Calculated properties

We ran r²SCAN on Sc$_{2}$Mn$_{3}$Cu$_{9}$Sb$_{7}$ (21$\bar{3}$0) (P$\bar{6}$) and found that its E$_{surf}$ is 0.54 J/m². We ran HSE06 on BaMg$_{2}$P$_{2}$ (P$\bar{3}$m1) and found that its calculated lowest direct bandgap is 2.50 eV.